Simulation summary

Task: estimate the optB88-vdW//rev-vdW-DF2 result for the reaction Ni(EtCp)2(g) + Al(CH3)3(g) → NiAl(s) + 2 cyclo[C(CHCH3)CHCHCHCH](g) + 3/8 CH3CCH(g) + H2(g) + 15/8 CH4(g) (remark: this method missed its lab check, putting depositions too far uphill).
Answer: electronic reaction energy 0.03 eV, reaction free energy with each gas at 1 bar (200 °C) -2.12 eV, reaction free energy with each gas at 1 bar (300 °C) -2.51 eV and reaction free energy with each gas at 1 bar (400 °C) -2.89 eV